Si on Hf's site near the interface of Hf0.5Zr0.5O2/SiO2 on Si(001) (0.8 Å into the amorphous SiO2 from interface 2, the first interface of SiO2 with Hf0.5Zr0.5O2, at a site bonded to 5 O) was studied in r²SCAN (remark: one site in one model; shallow levels aren't counted; includes a wider rearrangement of the stack), where its stable defect charge state q from VBM to CBM of Si equals 0.00 e.
Within ωB97M-V/SMD//B3LYP-D4, the splitting of the silicon model compound Si(OH)3-SiH2SiH3 at the Si-Si bond by the OH⁻ anion in water (associative pathway, 3 additional explicit waters, etchant concentration 1 mol/L) (remark: this method missed its lab check) is found to have a Gibbs energy ΔG of the post-reactive complex relative to the reactants at infinite separation (25 °C) of -116.9 kJ/mol.
interstitial O near the a-SiO2/a-InGaZnO4 interface (1.8 Å into the amorphous InGaZnO4 from interface 1, bonded to 1 In + 1 Si + 1 Zn at charge +2, bonded to 1 In + 1 Si + 1 Zn at charge -2, Fermi level at the VBM of amorphous InGaZnO4, against O2 molecules) was studied in HISS (remark: one site in one model; the defect moves or rebonds away from this site; not converged with the cell's size; its depth differs with its charge; not checked against measurements), where its formation energy, charge state +2 equals -2.65 eV.
An O atom (bonded to 2 In and 2 Zn; 3.37 Å from the defect) at an O vacancy (charge +2; the missing O was bonded to 2 In and 1 Zn; nearest metals Zn at 2.1 Å, In at 2.4 Å, In at 2.8 Å, Zn at 3.1 Å and Zn at 3.1 Å) in amorphous InGaZnO_x (In/Ga/Zn molar ratio 2/1/3) was studied in r²SCAN (remark: such values missed their lab check; a learned potential made the glass; includes a lasting rearrangement of the glass), where its ¹⁷O QCC (C_Q) equals -2.85 MHz and its asymmetry parameter η of the electric field gradient tensor equals 0.75.
the gas-phase conversion of TaF5 to Ta(CH3CH2O)F4 via protonolysis by CH3CH2OH with release of HF was studied in CCSD(T)//ωB97X-D3(BJ) (remark: the same calculation in ωB97M-V missed its lab check on activation energies; the saddle lies below the separated products; its basis overbinds saddles with such heavy atoms, so the barrier is probably too low), where its enthalpic barrier at 298 K from infinitely separated reactants along the singlet reaction path equals -20.7 kJ/mol.
An O atom (bonded to 4 Zn; 3.46 Å from the defect) at an O vacancy (charge +2; the missing O was bonded to 3 Zn; nearest metals Zn at 2.1 Å, Zn at 2.7 Å, Zn at 2.7 Å, Ga at 3.2 Å and Zn at 3.3 Å) in amorphous Ga-Zn mixed oxide with a molar Ga-to-Zn ratio of 1:2 was studied in r²SCAN (remark: not checked against measurements; a learned potential made the glass; includes a lasting rearrangement of the glass; without the cell's charged background, about 0.2 eV higher per unit of positive charge; with the core hole its sign may differ), where its O 1s binding energy shift in the initial-state approximation, relative to the O mean in the pristine film equals 0.29 eV and its O 1s binding energy shift in the initial-state approximation, relative to the same atom without the defect equals 0.65 eV.
the gas-phase protolysis GaHF2 + H2 → GaH2F + HF was studied in PW6B95-D3(BJ)//ωB97X-D3(BJ), where its heat of reaction ΔH at 298 K equals 78.1 kJ/mol.
the gas-phase ligand exchange between Ni(acac)2 and SiCl4 yielding Ni(acac)Cl and SiCl3OC(CH3)(CHC(CH3)(O)) (acac: acetylacetonate) was studied in ωB97M-V//ωB97X-D3(BJ), where its κ_Eckart (highest TS, 100 °C) equals 1, its κ_Eckart (highest TS, 200 °C) equals 1, its κ_Eckart (highest TS, 300 °C) equals 1 and its κ_Eckart (highest TS, 400 °C) equals 1.
Within PBEsol on HSE06 geometries, Pt at the Zr position (Pt_Zr) in monoclinic ZrO2 [P21/c] (charge -1, spin 1/2, about C1 symmetry, nucleus: Pt with 6 O at 1.98 to 2.29 Å, part of the defect and with the most spin) (remark: this charge is never the stable one) is found to have a spin-up minus spin-down electron count in the atom's Voronoi cell of 0.582 electrons.
Within r2SCAN+rVV10, initially bare diamond(100), with symmetric dimers (2×1), after adsorbing 4.0 Cl per nm² (1.01 nm² cell) (remark: r2SCAN+rVV10's magnetism here may be an artefact) is found to have a Bader charge state (average net charge) of newly added Cl attached to 1 C of -0.22 e and a d(Cl-C), mean for added Cl bonded to 1 C of 1.766 Å.
a substrate-free (0001) slab of 6 cation planes cut from hexagonal La2O3 (space group P-3m1) (indexed on a 3.9 × 3.9 × 6.1 Å cell, 2×2 cell, bare, doped with 1 Hf for La and 1 N for O per 53 Å² cell, dopants in the outermost cation layer) was studied in r2SCAN+rVV10 (remark: this method missed its lab check; includes a lasting rearrangement of the host), where its segregation energy from the film's middle (negative if favorable) equals -0.554 eV per Hf.
Within harmonic transition-state theory on RPBE//rev-vdW-DF2, the elementary step Ru(cyclo-CH2CHCHCHCHCH)(CO)3* → Ru(CO)3* + cyclo-CH2CHCHCHCHCH* on RuAl(110) (Al/Ru-terminated) (remark: a ligand is bound by another atom than usual; an earlier saddle may be higher) is found to have a log10(k1/s⁻¹), forward step, T = 200 °C of 13.0, a log10(k1/s⁻¹), forward step, T = 300 °C of 13.1 and a log10(k1/s⁻¹), forward step, T = 400 °C of 13.1.
tetragonal (P42/nmc) Hf0.5Zr0.5O2 co-doped with 6.25 at.% Mg and 6.25 at.% W (cation basis) (stress-free, Hf14Zr14Mg2W2O64 SQS supercell, one configuration) was studied in r2SCAN+rVV10 (remark: this method missed its lab check; the tetragonal cell is distorted, and is tetragonal only on average), where its total energy difference with respect to the polar Pca2_1 polymorph equals 25.5 meV per formula unit.
The ligand transfer F* + SiCl4 → Cl* + SiFCl3, which hands Cl to a top In atom (originally bonded to 6 F; already with 2 Cl in place of as many F) on (01-12) InF3 surface (1.17 nm² supercell) was studied in HSE06-D3(BJ)//r2SCAN+rVV10 (remark: r2SCAN+rVV10 missed its lab check on barriers; a higher saddle may lie on the way; the saddle covers only a later part of the step), where its intrinsic activation energy (relative to the adsorbed reactant) equals 1.46 eV, its relative energy of the transition state, with the separated reactants as zero equals 0.95 eV and its highest overall barrier between any state and a later state, with the desorption step counted equals 1.46 eV.
Within rev-vdW-DF2, the band of the bend of OH bonded to two Hf (the highest in wavenumber of 3 such; one mode per cell) at the reacting site after the step N-H* + HfCl4 → N-HfCl3* + HCl on aminated monoclinic HfO2(001) with 3.8 bridging NH2 and 3.8 bridging OH per square nanometre (1.1 nm² surface cell) (remark: such values missed their lab check in r2SCAN+rVV10; the product may have lower forms) is found to have a harmonic vibrational wavenumber ν̃ of 1251 cm-1.
Within ωB97M-V//ωB97X-D3(BJ), the exchange reaction WBr5(g) + SiH2I2(g) → WBr4I(g) + SiH2BrI(g) (remark: not checked against measurements; strong spin-orbit coupling is left out) is found to have a H(TS) − H(separated reactants) at 298 K on the doublet (S = 1/2) surface of 58.5 kJ/mol.
Within r²SCAN, PtAl2 [Fm-3m] (fluorite-type structure, at 2 GPa hydrostatic tension, shear on (001) along [110] with other stresses relaxed, stress and strain relative to the dilated state) (remark: past the first instability in r2SCAN) is found to have a d(Al–Al) (most elongated Al–Al bond, shear strain γ = 14%) of 3.172 Å, a d(Al–Al) (most elongated Al–Al bond, shear strain γ = 17.5%) of 3.239 Å, a d(Al–Al) (most elongated Al–Al bond, shear strain γ = 21%) of 3.307 Å, a d(Al–Al) (most elongated Al–Al bond, shear strain γ = 24.5%) of 3.367 Å, a d(Al–Al) (most elongated Al–Al bond, shear strain γ = 28%) of 3.431 Å and a d(Al–Al) (most elongated Al–Al bond, shear strain γ = 31.5%) of 3.484 Å.
Au at the Ga position (Au_Ga) in zinc blende GaAs [F-43m] (defect conc. 1E20/cm³, zero charge, 2 unpaired e⁻) was studied in HSE06 (partly with r2SCAN force constants) + T-matrix and Boltzmann transport (remark: the same calculation in r2SCAN missed its lab check; leaves out scattering by the defect's spin or reorientation; rough, as its electronic state depends on the k-points), where its κ_lat at 300 K with the defects modeled as pure mass disorder equals 27.3 W m-1 K-1 and its κL (300 K, defect IFC perturbation only) equals 19.7 W m-1 K-1.
Y/W-codoped Hf0.5Zr0.5O2 in the antipolar Pbca phase, 6.25 cation% Y and 3.12 cation% W (stress-free, Zr15Hf14Y2WO64 SQS supercell, one configuration) was studied in LDA (remark: not checked against measurements), where its total energy difference with respect to the polar Pca2_1 polymorph equals -16.0 meV per formula unit.
Re_4/h-BN monolayer (adsorption only, no surface reaction) was studied in rev-vdW-DF2 (remark: the same calculation in r2SCAN+rVV10 missed its lab check; the flat form isn't level), where its energy change on going from the flat-lying to the heaped or upright form equals 0.08 eV.
Within r²SCAN, an N vacancy near the interface of Si3N4 on the polar faces of Al0.25Ga0.75N (1.5 Å into the amorphous Si3N4 from interface 1, the metal face, (0001), of Al0.25Ga0.75N against Si3N4, at a site bonded to 1 Ga + 2 Si) (remark: one site in one model; shallow levels aren't counted; the defect moves or rebonds away from this site) is found to have a stable defect charge at EF − EV = 0, with EV that of Al0.25Ga0.75N of 1 e and a stable charge state for the Fermi level at the Al0.25Ga0.75N conduction band minimum of -1 e.
The C-S pair (C_Ge–S_Ge) in diamond-cubic Ge (at the measured lattice, charge +1, spin 1/2, about C3v symmetry, nucleus: Ge with 4 Ge at 2.44 to 2.45 Å, 6.37 Å from the atom with the most spin, mean of 3 alike) was studied in DD-PBE0 on HSE06 geometries, where its spin-up minus spin-down electron count in the atom's Voronoi cell equals 0.007 electrons.
A surface O atom (bonded to H and Sn, and to Ga of the adsorbate; 0.1 Å above the adsorbate-free surface's top heavy atom; one of 2 alike) beside the adsorbed product of the step O-H* + O-GaEt2* → (O)2GaEt* + C2H6 (earlier: GaEt3 binds at O-H and loses Et as C2H6) on hydroxylated rutile SnO2(110), with 4.7 terminal OH and 4.7 bridging OH per nm² (coverage 0.78 per nm²) was studied in PBEsol ΔSCF on r2SCAN+rVV10 geometries (remark: its lab check passed, but had no case like this; the product may have lower forms), where its O 1s BE (vs. E_vac of the adsorbate-free surface, one-point calibration to experiment) equals 537.27 eV and its ΔBE(O 1s) vs. the substrate peak equals 1.33 eV.
Ag at the Al position (Ag_Al) in Ti2AlN [P63/mmc] was studied in r²SCAN (remark: not checked against measurements), where its solution energy of Ag relative to bulk Ag and bulk Al equals 1.23 eV.